Calculated properties

Compound, Symmetry, System, Method, Remark, Atomic volume [Å3/atom]
Si2CGe, P-6m2, at 3 GPa, DFT (LDA), -, 17.4
W2Se3S, Cm, -, GFN1-xTB (tight binding), -, 18.3
Pb2ZrSnO6, Amm2, -, DFT-PBEsol, -, 14.1
WMoSe6, Pmma, at 1 GPa, GFN1-xTB (tight binding), doubtful: it relaxed to a cell whose proportions differ from the given one's by over 8%, 30.5
WMo2VS8, Imm2, -2.4% biaxial strain in the (010) plane, r²SCAN+D3(BJ), -, 17.0
GaAlN2, P3m1, -2.25% uniaxial strain along [0001], PET-OMat-S (machine-learned potential), -, 11.0
InAl3O6, R3, +2.4% biaxial strain in the (0001) plane, MACE-MPA-0 (machine-learned potential), -, 10.0
ScPb2NbO6, Pmm2, -, DFT-PBE, -, 14.4
GeSiC2, R3m, -, rev-vdW-DF2, -, 15.1
Cd2Mg2S3Se, Cm, -, DFT-PBEsol, -, 24.5
YScV2O6, P-3m1, -, DFT-PBE, -, 12.0
GeSi2N4, Pm, -1.6% uniaxial strain along [100], DFT-PBEsol, -, 11.0